Simulation summary

monoclinic ZrO2 (P21/c), N on O's site next to N on O's site, charge +2, spin 1, on the O site with 3 Zr at a mean 2.09 Å and the O site with 3 Zr at a mean 2.09 Å, about C1 symmetry, nucleus: Zr with 5 O at 2.03 to 2.17 Å and 2 N at 2.23 to 2.38 Å, 2.23 Å from the atom with the most spin by r2SCAN on HSE06 geometries (remark: the ground state is unsure; the isotropic part lacks core polarization; in a test radical the isotropic part was over 25% off the all-electron value) -> axial ⁹¹Zr hyperfine coupling b (A∥ = a + 2b) -4.88 MHz